Calculated properties

fergusonite LaNbO4 (C2/c), Zn substituting for Nb, 1 in 4
functional: BEEF-vdW
net spin moment of the cell: 3 μB
largest spin moment on one atom: 0.688 μB

AuPd2RhSc4 (R-3m), (10-10)-oriented surface, thickness t = 6.7 Å
functional: BEEF-vdW
density of states within about 0.2 eV of the Fermi level: 0.794 states/eV per atom

CaMgLaAg (P4mm), In substituting for Mg, 1 in 8
functional: HSE06 hybrid DFT
substitution energy: -0.99 eV

ordered Zr0.375Ti0.625N (R-3m), O on the N site (site 1 of 4), 12.5% O-doped
functional: DFT (PBEsol)
density of states within about 0.4 eV of the Fermi level: 0.402 states/eV per atom

ZrRh2 (Pnma), (100) surface, 8.3 Å film
functional: MACE-MPA-0 (machine-learned potential)
surface energy: 2.06 J/m2

Hf2RuGe2 (P4/mbm), (100) surface, 9.6 Å film
functional: DFT (PBEsol)
work function: 4.14 eV

O2Ru (P4_2/mnm), Er on the Ru site, substituted fraction x = 1/8
functional: PET-OMat-S (machine-learned potential)
substitution energy: -5.16 eV

CGeSiSn (Pmm2)
functional: r2SCAN+D3(BJ)
volume: 18.2 Å³/atom

ordered Sc0.625In0.375N (P2/m)
functional: HSE06 hybrid DFT
calculated widest gap near the Fermi level: 1.987 eV
calculated gap between filled and empty levels: 1.987 eV

HfKLaO6Zr (Cm)
functional: vdW-DF2
volume: 20.0 Å³/atom

Mn2S6Sn (C2/m)
functional: r2SCAN+rVV10
lattice constant a: 13.10 Å
lattice constant b: 3.482 Å
lattice constant c: 8.171 Å

AsInS3 (Pnma)
functional: r2SCAN+D4
calculated widest gap near the Fermi level: 1.101 eV
calculated gap between filled and empty levels: 1.101 eV